{"compound": "Al3 Co5 Fe4", "space_group": "Imm2", "method": "hybrid DFT (HSE06)", "magnetic moment [μB/atom]": 1.50}